Calculated properties

[HSE06 hybrid DFT] polar orthorhombic hafnium dioxide in Pca21, Ti_Hf–V_O, charge +1, spin 1/2, on the O site with 4 Hf at a mean 2.18 Å, about C1 symmetry, nucleus: Hf with 7 O at 2.03 to 2.26 Å, 3.36 Å from the atom with the most spin (remark: the electron may be partly the host's own): net spin on the atom (in its Voronoi cell) = 0.003 electrons, net d spin on the atom (in its PAW sphere) = 0.002 electrons